First-principles data

CdTiWO6 (#149); mTASK; electron effective mass m*: 1.48 m₀
Ag2Pd2SnSb (P4mm); r²SCAN; lowest Γ-point phonon frequency excluding acoustic modes (imaginary reported as negative): 50.47 cm^-1
Sc2Co3PtAg2 (#69); PBEsol; B_0: 156 GPa
Li2RhGa (F-43m); r²SCAN; electron-phonon coupling parameter: 0.315; 300 K electron mean free path: 11.95 nm
Ga4B2As3Sb3 (#156), under biaxial strain of +1.5% in the (0001) plane; N12 (remark: without LO-TO splitting); highest optical phonon frequency at Γ: 630 cm^-1
PdMgF6 (#148); PET-OMAD-S (machine-learned potential); lowest Γ-point phonon frequency excluding acoustic modes (imaginary reported as negative): 129.8 cm^-1; lattice thermal conductivity at 300 K, averaged over x, y and z: 8.839 W/(m K); in-plane (⊥ c) lattice thermal conductivity at 300 K: 7.660 W/(m K); lattice thermal conductivity parallel to c (300 K): 11.20 W/(m K); orientation-averaged phonon thermal conductivity at 300 K for isotopically pure material: 8.895 W/(m K)
Ta2CrMn2Co (#12); SevenNet-0 (machine-learned potential); G_H: 39.43 GPa; VRH-averaged elastic modulus E: 110.7 GPa; highest Γ-point phonon frequency of the simulation cell: 305.5 cm^-1; enthalpy of mixing ΔH_mix from the R-3m end members Ta2CrMn3 and Ta2CrCo3: 16.15 meV/atom; ν_VRH: 0.404; aggregate compressional wave velocity V_P: 4.471 km s⁻¹
Al4NP2As (#115); GFN1-xTB (tight binding); B_0: 73 GPa
CuAgIn (Cc); r²SCAN; heat of formation: 0.02 eV/atom
Mg3Zn2S3Se2 (#160), 1 GPa; r²SCAN; ΔV/V_0: -1.558 %
4H-SiC, 10 GPa; HSE06; calculated band gap: 3.19 eV; vs observed: SiC (4H, P63mc) at ambient pressure: band gap 3.26 eV (indirect)
In4N3Sb (P3m1); PBEsol; density of states N(E) averaged over approximately E_F ± 0.2 eV: 0.244 states/eV per atom
TiZr2Zn3 (#123); r²SCAN; volume: 17.3 Å3/atom
ZnMoN2 (#194), under biaxial strain of -0.5% in the (0001) plane; r²SCAN; strain energy per atom: 1.083 meV/atom; ⟨σ_∥⟩ (tension positive): -3.440 GPa
Sc3ZnAl2 (#123); rSCAN; density of states N(E) averaged over approximately E_F ± 0.2 eV: 0.497 states/eV per atom
SnPbGe4S2Te4 (#8), under biaxial strain of +1.5% in the (001) plane; PBEsol; volume: 26.2 Å3/atom